Computed values

LaYPtZn (space group Amm2, No. 38) by r²SCAN => volume per atom 24.5 Å³ per atom
Sr2Fe2OS2Cl2 (space group I4/mmm, No. 139), under uniaxial strain of -2% in the [001] direction by r2SCAN+SOC => calculated E_gap 0.00 eV